{"compound": "cubic Y2Pt2O7", "space_group": "Fd-3m, no. 227", "method": "r2SCAN", "electronic permittivity by r2SCAN": 6.38}
{"compound": "KSr(CO3)F", "space_group": "P-6m2", "method": "r2SCAN", "electronic permittivity by r2SCAN": 2.25}
{"compound": "Ruddlesden-Popper Ba2PbO4", "space_group": "I4/mmm", "method": "r2SCAN", "electronic permittivity by r2SCAN": 4.58}
{"compound": "orthorhombic CsSrPSe2S2", "space_group": "Pnma, no. 62", "method": "r2SCAN", "electronic permittivity by r2SCAN": 4.09}
{"compound": "orthorhombic K2LiBP2", "space_group": "Immm, no. 71", "method": "r2SCAN", "electronic permittivity by r2SCAN": 4.76}
{"compound": "monoclinic strontium fluoroberyllate", "space_group": "P2_1/c, no. 14", "method": "r2SCAN", "electronic permittivity by r2SCAN": 2.10}
{"compound": "trigonal bismuth phosphate", "space_group": "P3_221, no. 154", "method": "r2SCAN", "electronic permittivity by r2SCAN": 3.41}
{"compound": "rhombohedral thallium lead trichloride", "space_group": "R3c, no. 161", "method": "r2SCAN", "electronic permittivity by r2SCAN": 4.05}
{"compound": "monoclinic barium azide", "space_group": "C2/m, no. 12", "method": "r2SCAN", "electronic permittivity by r2SCAN": 2.66}
{"compound": "Cs2CuNbTe4", "space_group": "Fddd", "method": "r2SCAN", "electronic permittivity by r2SCAN": 5.70}
{"compound": "NaSr4Nb3O12", "space_group": "R-3", "method": "r2SCAN", "electronic permittivity by r2SCAN": 4.23}
{"compound": "tetragonal AGGS", "space_group": "I-4, no. 82", "method": "r2SCAN", "electronic permittivity by r2SCAN": 5.85}
{"compound": "monoclinic rubidium carbonate", "space_group": "P2_1/c, no. 14", "method": "r2SCAN", "electronic permittivity by r2SCAN": 2.40}
{"compound": "monoclinic Li3TiSbO6", "space_group": "C2, no. 5", "method": "r2SCAN", "electronic permittivity by r2SCAN": 3.80}
{"compound": "Ca5Si2N6", "space_group": "C2/m", "method": "r2SCAN", "electronic permittivity by r2SCAN": 4.78}
{"compound": "rhombohedral tungsten disulfide", "space_group": "R-3m, no. 166", "method": "r2SCAN", "electronic permittivity by r2SCAN": 9.94, "measured": "WS2 (3R, R3m): electronic permittivity = 6.8 (along c, 77 K, derived from reflectance at 0.83 um, liquid-nitrogen temperature)"}